LDA predicts that the (110) surface of Ti2FePtSb2 (I-42d) (4.3 Å film) (remark: doubtful: it includes the strain energy of another functional's geometry) has an E_surf of 1.85 J/m².

r2SCAN+SOC predicts that the (100) facet of monoclinic CsGaSe2 (#15) (film thickness 10.5 Å) (remark: doubtful: it includes the strain energy of another functional's geometry) has an E_surf of 0.21 J/m².